Q: What does SCAN+rVV10 give for LaY2TiO (space group P4/mmm)?
A: The volume is 23 Å³/atom.